Simulation summary

ordered Ta₀.₂Nb₀.₈N (001) (I4/m), 6.5 Å film | DFT-PBE | work function 3.09 eV
Ni₂TlSe₂ (100) (I4/mmm), 7.6 Å film | DFT-PBEsol | work function 4.48 eV
ordered RuGe₀.₅Si₀.₅ (001) (P2₁), 9.5 Å film | MS2 | work function 4.56 eV
BaSi₂ (112̄0) (P6/mmm), 10.2 Å film | DFT (LDA) | work function 3.32 eV
tetragonal WSi₂ (110) (I4/mmm), 9.1 Å film | DFT-PBEsol | work function 4.42 eV [lab value: WSi2 (I4/mmm): work function = 4.7 eV (approximate mid-value of reported values)]
BaFe₂S₃ (110) (Cmcm), 6.8 Å film | DFT-PBE (remark: doubtful) | work function 3.42 eV
ordered Zr₀.₅Ti₀.₅Si (100) (Pmn2₁), 7.5 Å film | DFT (LDA) | work function 4.00 eV
hcp Hf (101̄0), 13.9 Å film | DFT-PBE | work function 3.91 eV [lab value: Hf (P63/mmc): work function = 3.53 eV (thermal work function, thermionic)]